Simulation summary

cesium molybdenum chloride CsMoCl6 in R3m | r²SCAN+U+rVV10 | electron occupation of the 5p subshell per cesium atom 6.0 | DOS-weighted average of E − E_VBM over occupied Cs 5p states -6.20 eV | electron occupation of the 4d subshell per molybdenum atom 4.4 | electron occupation of the 3p subshell per chlorine atom 5.4 | DOS-weighted average of E − E_VBM over occupied Cl 3p states -1.95 eV